Calculated properties

When NiTi4S8 (space group C2/m) is calculated with r2SCAN meta-GGA, the TD-DFT optical penetration depth δ_p at λ = 30.4 nm is 26.1 nm, the TD-DFT optical penetration depth δ_p at λ = 58.4 nm is 10.3 nm, the R(30.4 nm) from TDDFT is 0.23 % and the R(58.4 nm) from TDDFT is 25.6 %.

When AsMnPd2 (space group Fm-3m) is calculated with r2SCAN meta-GGA, the TD-DFT optical penetration depth δ_p at λ = 30.4 nm is 13.9 nm, the TD-DFT optical penetration depth δ_p at λ = 58.4 nm is 8.8 nm, the R(30.4 nm) from TDDFT is 0.99 % and the R(58.4 nm) from TDDFT is 9.4 %.

We ran r2SCAN meta-GGA on GdO6RuSr2 (space group P2_1/c) and found that its TD-DFT optical penetration depth δ_p at λ = 30.4 nm is 15.5 nm, its TD-DFT optical penetration depth δ_p at λ = 58.4 nm is 11.0 nm, its R(30.4 nm) from TDDFT is 2.13 % and its R(58.4 nm) from TDDFT is 4.15 %.

We ran r2SCAN meta-GGA on Al2LiPd (space group Fm-3m) and found that its TD-DFT optical penetration depth δ_p at λ = 30.4 nm is 26.2 nm, its TD-DFT optical penetration depth δ_p at λ = 58.4 nm is 27.2 nm, its R(30.4 nm) from TDDFT is 0.40 % and its R(58.4 nm) from TDDFT is 4.67 %.

We ran r2SCAN meta-GGA on columbite-type MgNb2O6 and found that its TD-DFT optical penetration depth δ_p at λ = 30.4 nm is 12.0 nm, its TD-DFT optical penetration depth δ_p at λ = 58.4 nm is 8.2 nm, its R(30.4 nm) from TDDFT is 1.11 % and its R(58.4 nm) from TDDFT is 8.6 %.

When Al3Cu2Li3 (space group R3m) is calculated with r2SCAN meta-GGA, the TD-DFT optical penetration depth δ_p at λ = 30.4 nm is 60.2 nm, the TD-DFT optical penetration depth δ_p at λ = 58.4 nm is 43.1 nm, the R(30.4 nm) from TDDFT is 0.11 % and the R(58.4 nm) from TDDFT is 2.65 %.

When Ba2MnTe3 (space group Pnma) is calculated with r2SCAN meta-GGA, the TD-DFT optical penetration depth δ_p at λ = 30.4 nm is 65.7 nm, the TD-DFT optical penetration depth δ_p at λ = 58.4 nm is 13.0 nm, the R(30.4 nm) from TDDFT is 0.15 % and the R(58.4 nm) from TDDFT is 5.2 %.

When Ag2FeSiSe4 (space group Pmn21) is calculated with r2SCAN meta-GGA, the TD-DFT optical penetration depth δ_p at λ = 30.4 nm is 40.0 nm, the TD-DFT optical penetration depth δ_p at λ = 58.4 nm is 17.6 nm, the R(30.4 nm) from TDDFT is 0.22 % and the R(58.4 nm) from TDDFT is 4.8 %.